Simulation summary

[DFT-HSE06] Na₄CuF₆ (P-1): net magnetic moment = 0.09 μB per atom
[DFT-r2SCAN] Ba2PdWO6 (Fm-3m): largest atomic moment = 1.27 μB, magnetisation = 0.00 T, lead of parallel spins over the best other order = -98 meV per magnetic atom
[DFT-r2SCAN] Mn5Co8Ge3 (Cmmm): volume = 11.5 Å³ per atom
[DFT-r2SCAN] Rb₃LaF₆ (P2₁/c): volume = 22.3 Å³ per atom
[r2SCAN+rVV10] BiMg₂VO₆ (Cmcm): formation energy = -2.52 eV per atom
[DFT-r2SCAN] Ta₅Ni₄Os₃ (P4/mmm): shear modulus = 78 GPa, Young's modulus = 213 GPa
[GW (G₀W₀@r2SCAN)] SrSnN2 (R-3m): calculated band gap = 2.08 eV
[r2SCAN+rVV10] Ag2SiTe3 (Imm2): net magnetic moment = 0.00 μB per atom
[r2SCAN+rVV10] Rb3Ag3Nb2S8 (C2): formation energy = -1.03 eV per atom
[DFT-PBEsol] Nb₂Co₈Ni₁₃B₆ (Fm-3m): volume = 9.6 Å³ per atom
[DFT-PBE] Ca₃PtO (Pm-3m): volume = 20.8 Å³ per atom
[DFT-r2SCAN] W₂BeB₂ (P4/mbm): formation energy = -0.26 eV per atom
[DFT-PBE] Ca2EuNi3Si3 (P-62m): density = 4.63 g/cm³, energy above competing phases = 76 meV/atom, cohesive energy = 4.27 eV/atom, states at Fermi level = 0.92 per eV per atom
[DFT-HSE06] RbFe₂SeS₂ (Cmcm): calculated least direct gap = 2.43 eV
[r2SCAN+rVV10] TlPaS3 (Pm-3m), gap: HSE06, wavelength: 589, thickness: 500: calculated Kane energy of the transition across the least direct gap = 2.08 eV
[DFT-r2SCAN] YbOsPtB₂ (C2/c): volume = 14.8 Å³ per atom
[r2SCAN+rVV10] Co₂(SO₄)(OH)₄·H₂O (C2/c): formation energy = -1.22 eV per atom
[r2SCAN+rVV10] Bi₂AuO₄Br (I4/mcm): volume = 17.2 Å³ per atom
[r2SCAN+rVV10] HgPt(CN)₂ (I4/mmm): formation energy = 0.47 eV per atom
[DFT-r2SCAN] matlockite-type BaIF (P4/nmm): density = 5.34 g/cm³, energy above competing phases = -65 meV/atom, cohesive energy = 4.59 eV/atom [measured: BaIF (P4/nmm): density = 5.45 g/cm³ (Eu-doped)]
[PBE+D3] Si₂H₄Cl₃ (P1): volume = 19.0 Å³ per atom
[r2SCANh] Ba₂(SeO₃)(SeO₄) (Pm): volume = 16.5 Å³ per atom
[DFT-r2SCAN] Na₄SiO₄ (P-1), element: Na: binding energy of the loosest Na atom = 3.84 eV, voltage for the loosest Na atom = 3.84 V, volume that the loosest Na atom takes up = -6.7 Å³, change of the cell's net moment with one Na atom removed = 1 μB
[DFT-r2SCAN] Cr₃PtN (P-4m2): density = 9.80 g/cm³, energy above competing phases = 18 meV/atom, cohesive energy = 4.70 eV/atom, states at Fermi level = 0.74 per eV per atom
[r2SCAN+U] Mn₂Cr₃O₁₀ (P4₂/mnm): density = 5.03 g/cm³, energy above competing phases = 9 meV/atom, states at Fermi level = 0.04 per eV per atom
[r2SCAN+rVV10] BaYCuCoO₅ (P4/mmm): density = 6.44 g/cm³, cohesive energy = 5.64 eV/atom, states at Fermi level = 0.225 per eV per atom
[DFT-HSE06] Tl2CaGeTe4 (I-42m): calculated band gap = 0.71 eV
[DFT-PBE] Re₃Ir (P6₃/mmc): bulk modulus = 362 GPa
[DFT-PBE] Ba₂CaBiO₆ (R-3): net magnetic moment = 0.10 μB per atom
[r2SCAN+U+rVV10] Rb₅Fe₃Cl₁₂ (Cm): volume = 29.1 Å³ per atom
[r2SCAN+rVV10] Ca3AsCl3 (Pm-3m): volume = 26.7 Å³ per atom
[DFT-PBE] Mn₂Hf₃Ta₂O₁₃ (P1): largest atomic moment = 4.14 μB, magnetisation = 0.00 T, lead of parallel spins over the best other order = -15 meV per magnetic atom